First-principles data

Task: estimate the r2SCAN result for a neutral Fe antisite on the Si site in Fe<sub>4</sub>ScSi<sub>2</sub> [P4<sub>2</sub>/mnm, #136] (supercell size: 28 atoms) (remark: doubtful: it relaxed to a cell whose proportions differ from the given one's by over 8%).
Answer: density of states within about 0.4 eV of the Fermi level 0.633 states/eV per atom, spin polarisation near the Fermi level -28.92 %, net spin moment of the cell 39.58 μB and largest spin moment on one atom 2.811 μB

Q: What does rVV10 give for a Se-for-Br substitution (site 3 of 3) in Sc<sub>2</sub>H<sub>2</sub>ClBr<sub>3</sub> [P3m1, #156] (1 in every 12 substituted)?
A: The substitution energy is 2.5 eV.

Task: estimate the LDA result for Mn<sub>5</sub>MgSe<sub>6</sub> [P-62m, #189].
Answer: net magnetic moment 2.0 μB/atom

Q: What does BLYP give for BiLaO<sub>4</sub> [C2/c, #15] (remark: doubtful: it includes the strain energy of another functional's geometry)?
A: The formation energy is -1.9 eV/atom.